{"compound": "MgZn2O3", "space_group": "Imm2", "method": "PBEsol", "length of lattice vector a [Å]": 3.239, "unit-cell parameter b [Å]": 9.676, "unit-cell parameter c [Å]": 4.536, "D_calc [g/cm3]": 4.745, "mean nearest-neighbor separation [Å]": 1.969, "separation of the closest pair of atoms [Å]": 1.962}
{"compound": "Hf4PtCd", "system": "thin (100)-oriented layer, ~12 Å thick ({001} of the parent tetragonal lattice), outermost Hf replaced by Nb", "method": "r2SCAN", "average DOS within approximately ±0.2 eV of the Fermi level [states/eV per atom]": 0.997}